Calculated properties

With r2SCAN, we obtain for a neutral Pt-on-Si antisite (5-fold site) in YPt2Si2 (space group P4/nmm) (30-atom cell, from the pure elements) a defect formation energy of 1.64 eV.

With SevenNet-0 (machine-learned potential), we obtain for a neutral H interstitial (Hᵢ) in Cl₆Cs₂LiSb (space group No. 123) (30-atom cell, from the pure elements) a defect formation energy of -0.08 eV.

Calculations on a neutral O interstitial (Oᵢ) in w-indium nitride (36-atom cell, N-rich) with PBEsol yield a defect formation energy of 0.80 eV.

Calculations on a neutral B interstitial in Zr5Al2C3 (space group C2/m) (30-atom cell, from the pure elements) with PBEsol yield a defect formation energy of -0.15 eV.